Simulation summary

formula & system & theory & ground-state QTAIM charge of Ir [e] & QTAIM charge of Ir in the presence of the core hole, including the hole's charge [e] \\
\hline
bare Ir(111) & surface Ir atom (bonded to 9 Ir, and to O of the adsorbate; 0.1 Å above the adsorbate-free surface's top heavy atom; one of 2 alike) beside intact adsorbed O2, coverage 0.98 per nm² & r²SCAN on r²SCAN+rVV10 geometries & 0.24 & 0.07 \\